Simulation summary

Nd3Zn4Si4 [Immm]; revTPSS; E_form -0.63 eV atom⁻¹
Ge3 Lu8 O20 Ti1 [P1, no. 1], spin-restricted; DFT-r2SCAN; E_form -3.26 eV atom⁻¹
Ba1 O5 Rh1 Sr2 [Immm, no. 71]; DFT-r2SCAN; E_form -2.38 eV atom⁻¹
Br6 Gd1 K1 Na2 [R3, no. 146]; DFT-r2SCAN; E_form -1.97 eV atom⁻¹
As16 In16 O1 [Pm, no. 6], spin-restricted; DFT-r2SCAN; E_form -0.40 eV atom⁻¹
MoSeS [P-3m1]; optB86b-vdW; E_form -0.81 eV atom⁻¹
Al1 C2 Ta3 [P63/mmc, no. 194]; DFT (LDA); E_form -0.65 eV atom⁻¹
Co1 Ga4 Sm1 [Cmcm, no. 63]; DFT-r2SCAN; E_form -0.49 eV atom⁻¹
Ag15 Ga16 Li1 S8 Se24 [P1, no. 1]; DFT-HSE06; E_form -0.62 eV atom⁻¹
Ba2Zn(PO4)2 [P-3m1]; DFT-r2SCAN; E_form -2.72 eV atom⁻¹
Ga16 La7 Mo1 O36 [Cm, no. 8]; DFT-r2SCAN; E_form -2.52 eV atom⁻¹
F1 Mg2 N1 [I41/amd, no. 141]; DFT-HSE06; E_form -1.87 eV atom⁻¹
Cu7 Si1 [Fm-3m, no. 225]; r²SCAN+rVV10; E_form -0.04 eV atom⁻¹
Hf3 O8 Sn1 [P2, no. 3]; DFT-r2SCAN; E_form -3.31 eV atom⁻¹
Cu9 Dy1 Mg2 [P63/mmc, no. 194]; DFT-r2SCAN; E_form -0.18 eV atom⁻¹
Bi1 Th1 [Fm-3m, no. 225]; r²SCAN+rVV10; E_form -0.74 eV atom⁻¹
B2 TiIr; DFT-r2SCAN; E_form -0.85 eV atom⁻¹
Ba2 Cu1 Pd1 [Pmmn, no. 59]; DFT-r2SCAN; E_form -0.30 eV atom⁻¹
B2 C2 Mg1 [Cmce, no. 64]; DFT-r2SCAN; E_form -0.23 eV atom⁻¹
La4Ti3O12 [R-3]; DFT-PBEsol; E_form -3.43 eV atom⁻¹
Nb3 S3 Ta6 Te2 [P21/m, no. 11]; DFT-r2SCAN; E_form -0.62 eV atom⁻¹
Mn1 Pd2 [Pnma, no. 62]; DFT-r2SCAN; E_form -0.46 eV atom⁻¹
Ga3 Si1 Tm4 [Pmm2, no. 25]; DFT-r2SCAN; E_form -0.79 eV atom⁻¹
Y2Ru2O7 pyrochlore; DFT-r2SCAN; E_form -2.46 eV atom⁻¹
orthorhombic Ba2In2O5; DFT-HSE06; E_form -2.11 eV atom⁻¹
ordered Ta0.5Nb0.5W [Immm, no. 71]; DFT-r2SCAN; E_form -0.05 eV atom⁻¹
As1 Co24 Ir7 Sc16 [C2/m, no. 12]; DFT-r2SCAN; E_form -0.49 eV atom⁻¹
Cd4TeSe3 [I-42m]; DFT-r2SCAN; E_form -0.71 eV atom⁻¹
Sc2HfSe4 [Cmmm]; DFT-PBEsol; E_form -1.60 eV atom⁻¹
C3 Mo2 Zr2 [C2/m, no. 12]; DFT-r2SCAN; E_form -0.62 eV atom⁻¹
MgMo3S4 [P-1]; DFT-r2SCAN; E_form -0.98 eV atom⁻¹
Sc1 Te4 Zr2 [C2/m, no. 12]; r²SCAN+rVV10; E_form -1.20 eV atom⁻¹